Simulation summary

monoclinic ZrO2 [P2_1/c], zirconium-site osmium, charge +1, spin 3/2, about C1 symmetry, nucleus: Os with 6 O at 1.90 to 2.04 Å, part of the defect and with the most spin; PBEsol on HSE06 geometries (remark: transition-metal guests' couplings missed their lab check; much of the isotropic part may be the PAW potential's error; the PAW potential made test molecules' isotropic parts too large; the orbital term is left out, and may be large; the isotropic part lacks core polarization); isotropic part of the ¹⁸⁹Os hyperfine tensor -181 MHz